Simulation summary

According to GLLB-SC, Ge3 S3 Sn1 Te1 (space group #6) has a hole mass (harmonic mean over directions) of 0.879 m_e. At the r2SCAN meta-GGA level, Na2TiWN4 (space group I-4) (remark: doubtful) shows a hole mass (harmonic mean over directions) of 1.599 m_e. According to DFT-LDA, SnHfO3 (space group P21/m) has a hole mass (harmonic mean over directions) of 1.104 m_e. At the r2SCAN meta-GGA level, K2OsO2BrCl3 (space group Fmm2) (remark: doubtful) shows a hole mass (harmonic mean over directions) of 2.089 m_e. At the HSE06 hybrid DFT level, Cd4 S1 Se1 Te3 Zn1 (space group #8) (remark: doubtful) shows a hole mass (harmonic mean over directions) of 0.259 m_e. According to DFT (PBEsol), Ca2 O7 S1 Y4 (space group #160) (remark: doubtful) has a hole mass (harmonic mean over directions) of 1.423 m_e. According to r²SCAN+D3(BJ), ordered GaTe0.25S0.75 (space group #156) has a hole mass (harmonic mean over directions) of 0.265 m_e. According to r2SCAN meta-GGA, Ba1 La3 N3 O3 Sr2 (space group #8) (remark: doubtful) has a hole mass (harmonic mean over directions) of 1.275 m_e.